At the PBEsol level, Sn3Ge2Si [I-4m2] shows an average volume per atom of 28 Å³/atom. According to PBEsol, ordered MgS0.5Se0.25Te0.25 [R3m] has a θ_D^el of 254.5 K. According to r²SCAN, the magnesium gallium telluride MgGa2Te4 [I-4] has a lattice constant a of 6.216 Å, a lattice parameter c of 11.84 Å, a crystallographic density D_x of 4.895 g/cm³ and a nearest-neighbor distance averaged over all atoms of 2.663 Å. At the PBEsol level, the barium magnesium oxide BaMgO2 [Pnma] shows a formation energy from the elements of -2.7 eV/atom. According to r²SCAN, LaTlS2 [R-3m] (remark: doubtful: two programs disagree under PBEsol) has an average electron effective mass of 1.05 m0. At the PBEsol+DMFT level, the lanthanum rhodium aluminum silicide LaRhAl4Si2 [P4/mmm] (in the SrRhAl4Si2 lattice) shows a maximum dynamically screened moment of a d shell in the paramagnetic state of 0.000 μ_B, a maximum instantaneous local moment of a d shell of 1.079 μ_B and a quasiparticle mass enhancement of 1.003. According to r²SCAN, the scandium aluminum silicide Sc2AlSi2 [Immm] has a formation energy from the elements of -0.7 eV/atom. According to HSE06, ordered Rb0.5K1.5NaAs [P3m1] (-1% [11-20] uniaxial strain) has a wavenumber of the lowest-lying optical phonon at the Brillouin zone centre (negative if imaginary) of 49.75 cm-1. At the HSE12 level, digallium pentatelluride [I4/m] (+1.5% [100] uniaxial strain) shows an average volume per atom of 33 Å³/atom. At the r²SCAN level, Sr2Hf3S8 [C2/m] (at 6 GPa) shows an average volume per atom of 23 Å³/atom. At the PBEsol+DMFT level, the Ta-Zr-Mo compound TaZrMo4 [F-43m] (in the HfZrMo4 lattice) shows a maximum dynamically screened moment of a d shell in the paramagnetic state of 0.000 μ_B, a maximum instantaneous local moment of a d shell of 1.768 μ_B and a quasiparticle mass enhancement of 1.074. At the PBEsol level, SrLiZn [P4/nmm] (on the lattice of SrMgZn) shows a wavenumber of the lowest-lying optical phonon at the Brillouin zone centre (negative if imaginary) of 64.42 cm-1. At the PBEsol level, YSmO2Br2 [Imma] shows a formation energy from the elements of -2.9 eV/atom. According to r²SCAN, TaTi3C4 [Pm-3m] has a formation energy from the elements of -1.0 eV/atom. According to LDA, galena (PbS) [Fm-3m] (+1% uniaxial strain along [110]) has an energy relative to the unstrained structure of 0.408 meV/atom and a σ (uniaxial, tension positive) of 0.481 GPa. At the r2SCAN+rVV10 level, Sr4MnCuO6 [C2/m] shows a max. atomic spin moment m_s of 2.868 μ_B.